First-principles data

densified glassy SiO2, reaction Si-O + H2 → Si-H + H-O of one molecule with one Si-O bond, single typical site: bond length 1.62 Å, Si under attack with 4 O neighbors, departing O with 2 Si neighbors and a bond angle of 137°
functional: r2SCAN on r2SCAN+rVV10 geometries
remark: the same calculation in r2SCAN+rVV10 missed its lab check on reaction energies; the glass is a bond-switching model
ΔE_rxn (vs. free molecule + empty glass, negative = favourable): 2.17 eV

α-In2Se3-prototype In2S3 bilayer (top layer fourfold side up, bottom layer fourfold side down) sliding from AbBcA BaCcB to AbBcA CbAaC, biaxial strain ε = -2%, site order: bottom to top, uppercase = anion
functional: rev-vdW-DF2
remark: not checked against measurements; a layer's own planes slip at some shifts, so it may keep its form only by symmetry; this method probably binds layers somewhat too strongly; a change to the β form may be easier than sliding
E_barrier for interlayer sliding: 19.36 meV per unit cell
interlayer slip barrier per unit interface area: 1.538 meV Å⁻²

HNMe2 adsorbed on bare Ag(111), coverage 0.87 per nm², intact
functional: r2SCAN+rVV10
remark: this method missed its lab check
ΔE_ads (negative means binding): -0.85 eV

wurtzite AlN (space group P63mc), Y on Al's site next to Zr on Al's site, charge 0, spin 1/2, about Cs symmetry, nucleus: Al with 4 N at 1.84 to 1.90 Å, 5.59 Å from the atom with the most spin, mean of 2 alike
functional: PBEsol on HSE06 geometries
aluminum-27 nuclear quadrupole coupling eQV_zz/h: 3.30 MHz
N↑ − N↓ in the atom's Voronoi cell: 0.001 electrons

gaseous SiCl3(iPr-amd), name: trichloro(N,N'-diisopropylacetamidinato)silane
functional: B2GP-PLYP-D3(BJ)//ωB97X-D3(BJ)
remark: not checked against measurements
ionisation energy (vertical): 8.71 eV
IP_ad: 8.29 eV
EA (adiabatic): 0.31 eV
anion vertical electron detachment energy (VEDE): 1.68 eV

Cu(dmap)2 adsorbed on Al-terminated θ-CuAl2(001) precovered with 2.7 CH3CH(CH2)CH3 per nm², 1.83 nm² cell, dmap: 1-dimethylamino-2-propoxide
functional: rev-vdW-DF2
remark: this method missed its lab check on clean surfaces; the surface itself rearranges; the layer rearranges into a higher form than its reference, and a lower one may exist; the search may have missed a lower arrangement of the layer
binding energy to the surface (negative if bound): -4.07 eV

amorphous phase of Al3O3N, reaction Al-N + H2 → Al-H + H-N of one molecule with one Al-N bond, mean from a sample of 3 typical bonds
functional: rev-vdW-DF2 on r2SCAN+rVV10 geometries
remark: barely checked against measurements; a learned potential made the glass; probably about 0.2 eV too low, to judge by coupled cluster on molecules; the search is unsure in glasses with a metal; at some sites the attacked bond doesn't fully break
reaction barrier measured from the free molecule and the empty glass: 2.70 eV

rhombohedral AlLaO3 (space group No. 167), pair made of O-site F and La-site Sr, charge 0, atom: Sr with 1 F at 2.54 Å, 11 O at 2.61 to 2.83 Å and 2 Al at 3.22 Å, part of the defect
functional: HSE06 ΔSCF on r2SCAN geometries
remark: such values missed their lab check, which had only other elements
ΔE_B(Sr 3d) relative to Sr_La (q = -1): 0.30 eV

conversion of surface-bound HCOOH to surface-bound CHOH and one O adatom on Ru(0001) with acac preadsorbed at an areal density of 2.5 nm⁻², 1.59 nm² cell, acac: acetylacetonate
functional: harmonic transition-state theory on RPBE//rev-vdW-DF2
remark: any barrier to entering the layer is left out
log10 of the probability of reaction per impinging gas molecule at 300 °C, provided the layer does not block it: -14.1

free-standing GeO2 in the rutile structure (P42/mnm, (110) slab, thickness = 6 cation layers), 2×1 cell, bare, doped with 2 N for O and 1 O vacancy per 36 Å² cell, dopants in the middle layers
functional: PBEsol on r2SCAN+rVV10 geometries
remark: not checked against measurements
energy of solution of nitrogen from NH3, releasing H2O: 2.237 eV per N
absolute difference in vacuum-level step between the doped and undoped films: 0.02 eV

the reaction Mo(CH2CHCHCH2)3* → Mo(CH2CHCHCH2)2* + CH2CHCHCH2* on Mo(110) precovered with 11.4 O per nm², 1.75 nm² cell
functional: RPBE//rev-vdW-DF2
remark: the layer has a lower arrangement that the search missed; the barrier may be far too high, as the path may not begin at the reactant's lowest pose; the layer rearranges into a higher form than its reference, and a lower one may exist; any barrier to entering the layer is left out; only an estimate, as no saddle converged
transition-state energy referenced to the vapor-phase reactant: 1.87 eV

monoclinic ZrO2, space group P21/c, doped with aluminum (12.5% of cation sites) and containing 3.12% compensating oxygen vacancies, in-plane lattice fixed to the polar phase's (001) plane at -2% biaxial strain, most stable orientation of this phase, one Zr28Al4O62 special quasirandom structure
functional: HSE06 on r2SCAN+rVV10 geometries
remark: not checked against measurements; the polar phase is strongly distorted
energy relative to the polar orthorhombic Pca2_1 film: -39.9 meV per formula unit

Ge(001)-(2×1):H surface, apart from the reacting sites, reaction Sb(CH3)3(g) → Sb(CH3)2* + CH3* (dissociative adsorption) at the two atoms of one dimer (bare Ge and bare Ge), lateral cell area of 2.56 nm²
functional: rev-vdW-DF2//r2SCAN+rVV10
remark: r2SCAN+rVV10 missed its lab check on barriers; one fragment hasn't reached its own site
E_a from the adsorbed state: 1.46 eV
apparent barrier referenced to separated reactants: 0.25 eV

Si2Ti (space group No. 70), free-standing (010) slab, 3.09 nm thick,, thickness of 45 atomic layers, both outermost layers Si, each 0.72 Å from the subsurface Ti layer as cut, lattice parameters ordered a < b < c
functional: r2SCAN
remark: not checked against measurements
energy ΔE above the bulk crystalline phase (T = 0 K): 0.108 eV atom⁻¹
surface excess energy based on nominal area at 0 K: 1.92 J/m²

ZnO (space group P63mc), wurtzite structure, in biaxial tension in (0001), equal strains in the plane, free along its normal
functional: HSE06 on r2SCAN geometries
remark: on a coarse k-mesh that may miss the band edges
band gap at the r2SCAN maximum stress: 2.50 eV

O vacancy near the interface of SiO2 on the polar faces of GaN, 6.1 Å into the amorphous SiO2 from interface 1, the Ga face, (0001), of GaN against SiO2, total charge 0, reaction: Si-Si + H2 → Si-H + H-Si
functional: HSE06 + transition-state theory with a kT/h prefactor
remark: one path at one site in one model; may include a change elsewhere in the stack; not checked against measurements
base-10 logarithm of the zero-point-corrected forward rate in s⁻¹ at 125 °C: -12.7
base-10 logarithm of the zero-point-corrected forward rate in s⁻¹ at 400 °C: -2.0
zero-point-corrected log10 of the reverse reaction rate in s⁻¹ at 125 °C: -34.8
zero-point-corrected log10 of the reverse reaction rate in s⁻¹ at 400 °C: -15.0